First-principles data

At the r2SCAN meta-GGA level, La7GdO12 [I212121] shows a dν/dP of the highest-wavenumber mode of 5.9 cm-1/GPa, a γi of the highest-frequency mode of 1.38, a minimum mode Grüneisen parameter for frequencies at or above 50 cm-1 of -1.4 and a bulk modulus of elasticity of 121 GPa.

According to r2SCAN+rVV10, InAl₃Sb₄ [P4̄3m] has a dν/dP of the highest-wavenumber mode of 6.6 cm-1/GPa, a γi of the highest-frequency mode of 1.09, a minimum mode Grüneisen parameter for frequencies at or above 50 cm-1 of -2.3 and a bulk modulus of elasticity of 54 GPa.

At the r2SCAN meta-GGA level, Ca₃(BO₃)As [P6₃/mmc] shows a dν/dP of the highest-wavenumber mode of 9.2 cm-1/GPa, a γi of the highest-frequency mode of 0.48, a minimum mode Grüneisen parameter for frequencies at or above 50 cm-1 of -0.09 and a bulk modulus of elasticity of 68 GPa.

At the r2SCAN+rVV10 level, FeSb2Se4 [C2/m] shows a dν/dP of the highest-wavenumber mode of 5.2 cm-1/GPa, a γi of the highest-frequency mode of 0.59, a minimum mode Grüneisen parameter for frequencies at or above 50 cm-1 of -0.63 and a bulk modulus of elasticity of 27 GPa.

At the r2SCAN+rVV10 level, MgCdSe₂ [P4̄m2] shows a dν/dP of the highest-wavenumber mode of 6.7 cm-1/GPa, a γi of the highest-frequency mode of 1.22, a minimum mode Grüneisen parameter for frequencies at or above 50 cm-1 of -2.5 and a bulk modulus of elasticity of 52 GPa.

According to r2SCAN meta-GGA, Ba₃AgSbO₆ [R3̄c] has a dν/dP of the highest-wavenumber mode of 5.6 cm-1/GPa, a γi of the highest-frequency mode of 0.88, a minimum mode Grüneisen parameter for frequencies at or above 50 cm-1 of 0.56 and a bulk modulus of elasticity of 95 GPa.

At the r2SCAN meta-GGA level, rhombohedral Cr2Se3 [R-3] shows a dν/dP of the highest-wavenumber mode of 4.7 cm-1/GPa, a γi of the highest-frequency mode of 1.00, a minimum mode Grüneisen parameter for frequencies at or above 50 cm-1 of 0.1 and a bulk modulus of elasticity of 62 GPa.

According to r2SCAN meta-GGA, Mn4GaAl [P-1] has a dν/dP of the highest-wavenumber mode of 5.2 cm-1/GPa, a γi of the highest-frequency mode of 1.37, a minimum mode Grüneisen parameter for frequencies at or above 50 cm-1 of 1.1 and a bulk modulus of elasticity of 84 GPa.